MoSi2 [Fmmm], neutral molybdenum antisite on the silicon site, biaxially strained by +0.75% in the (110) plane, supercell of 27 atoms, silicon-rich; MACE-MPA-0 (machine-learned potential); defect formation energy: 3.98 eV
rock-salt PbTe, neutral native tellurium interstitial, 32-atom cell, Te-rich growth conditions; DFT-PBE (remark: doubtful: it includes the strain energy of another functional's geometry); defect formation energy: 2.82 eV
α-SnO, neutral oxygen monovacancy, 32-atom cell, O-rich growth conditions; r2SCAN+rVV10; defect formation energy: 4.36 eV
Zr2CN [P4/mmm], neutral zirconium monovacancy (next to 6 N), 48-atom supercell, referenced to the pure elements; DFT-r2SCAN (remark: doubtful: it includes the strain energy of another functional's geometry); defect formation energy: 3.10 eV
ordered Mg0.2Zn0.8O [R3m], neutral oxygen monovacancy (site 4 of 5), 30-atom supercell, referenced to the pure elements; MACE-MPA-0 (machine-learned potential); defect formation energy: 4.29 eV
Ni2TiSrSb2 [R3m], neutral nickel antisite on the antimony site (4-fold site), 24-atom supercell, referenced to the pure elements; vdW-DF-cx (remark: doubtful: it includes the strain energy of another functional's geometry); defect formation energy: 2.88 eV
AlSb [I-4m2], neutral antimony monovacancy, biaxially strained by +1.6% in the (001) plane, supercell of 54 atoms, aluminum-rich; PET-OMat-S (machine-learned potential); defect formation energy: 3.12 eV
Zn2SnSiO6 [R3], neutral Si interstitial, 40-atom cell, from the pure elements; PBE+D3(BJ) (remark: doubtful: it includes the strain energy of another functional's geometry); defect formation energy: 2.90 eV
LuTlSe2 [R-3m], neutral O interstitial, 28-atom cell, from the pure elements; DFT-PBEsol; defect formation energy: -1.26 eV
Hf2Ti3C2N3 [R3m], neutral titanium monovacancy (site 3 of 3), 40-atom supercell, referenced to the pure elements; DFT-PBE; defect formation energy: 6.23 eV
Pt2Sn3 [P63/mmc], neutral Sn-on-Pt antisite, 30-atom cell, Pt-rich; DFT-PBE (remark: doubtful: it includes the strain energy of another functional's geometry); defect formation energy: 3.25 eV
LiTiPO5 [Pnma], neutral O vacancy (site 1 of 4), 32-atom cell, from the pure elements; DFT (LDA); defect formation energy: 5.02 eV
ordered Ga0.5Al0.5N [Cm], neutral gallium monovacancy (site 1 of 3), 36-atom supercell, referenced to the pure elements; DFT (LDA) (remark: doubtful: it includes the strain energy of another functional's geometry); defect formation energy: 7.87 eV
hexagonal CdS, neutral native cadmium interstitial, 36-atom cell, Cd-rich growth conditions; DFT-PBEsol; defect formation energy: 2.27 eV
AlGa3InSb5 [Cm], neutral antimony monovacancy (next to 4 Ga), 30-atom supercell, referenced to the pure elements; PET-OMat-S (machine-learned potential); defect formation energy: 2.41 eV
Sn2GeSi3N8 [Pm], neutral silicon monovacancy (site 2 of 3), 28-atom supercell, referenced to the pure elements; DFT-r2SCAN; defect formation energy: 9.67 eV
In5CuS4Se4 [Cmm2], neutral sulfur monovacancy (next to 1 Cu and 2 In), 28-atom supercell, referenced to the pure elements; DFT-PBE; defect formation energy: 1.66 eV
NbYO4 [P2/c], neutral yttrium monovacancy, 24-atom supercell, referenced to the pure elements; SevenNet-l3i5 (machine-learned potential); defect formation energy: 12.77 eV
Zn4SSeTe2 [Cm], neutral Zn-on-S antisite, 32-atom cell, from the pure elements; DFT-r2SCAN; defect formation energy: 4.44 eV
IrWO4 [Cmmm], neutral iridium antisite on the tungsten site, 24-atom supercell, referenced to the pure elements; DFT-PBE (remark: doubtful: it includes the strain energy of another functional's geometry); defect formation energy: 3.30 eV
Au2P3 [C2/m], neutral phosphorus monovacancy (3-fold site), 30-atom cell, Au-rich growth conditions; DFT-PBEsol; defect formation energy: 1.78 eV
SnMg2SiN4 [I-4], neutral native tin interstitial, 32-atom supercell, referenced to the pure elements; DFT-r2SCAN (remark: doubtful: it includes the strain energy of another functional's geometry); defect formation energy: 8.62 eV
Se [P3121], neutral Li interstitial, 27-atom cell, from the pure elements; RPBE+D3 (remark: doubtful: it includes the strain energy of another functional's geometry); defect formation energy: -0.38 eV
ReMoS4, neutral molybdenum monovacancy in a sheet, 36-atom supercell, referenced to the pure elements; DFT-PBEsol; defect formation energy: 2.10 eV